Q: What does PET-MAD-S 1.6 (machine-learned potential) give for orthorhombic ordered Ba<sub>2</sub>Zn<sub>0.5</sub>Cd<sub>0.5</sub> in Cmmm?
A: The volume is 44.9 Å³/atom.